Calculated properties

Fe4HgTa [F-43m], in the TaFe4Zn lattice
functional: TPSS
N(E) within ~0.2 eV of E_F: 0.695 states/eV per atom
spin polarization near the Fermi level: 5.03 %
maximum atom-resolved spin moment: 1.732 μ_B

CoFe4NiPd2 [P4/mmm]
functional: PBEsol
unit-cell parameter a: 5.135 angstrom
lattice parameter c: 3.641 angstrom
density: 9.578 g/cm3
mean NN distance: 2.556 angstrom

Ba2NiAl [R3m], on the lattice of Ba2PtAl
functional: PBEsol+DMFT
calculated VBM–CBM gap: 0.00 eV

Al3CoPt2 [P4/mmm]
functional: PBEsol+DMFT
highest long-lived on-site d-electron moment in the paramagnetic (PM) phase: 0.236 μ_B
largest instantaneous d-shell moment m_inst: 1.319 μ_B
quasiparticle mass enhancement: 1.234